Calculated properties

Compound, Space group, System, Method, Energy relative to the unstrained cell [meV/atom], "Mean in-plane stress, positive in tension [GPa]"
ordered Si2.5Ge0.5C2, "I-4, no. 82", biaxially strained by -1% in the (001) plane, rev-vdW-DF2, 2.621, -3.486
ZnSe, -, "-2.25% (110) biaxial strain, out-of-plane dimension fixed", PBE, 10.76, -3.374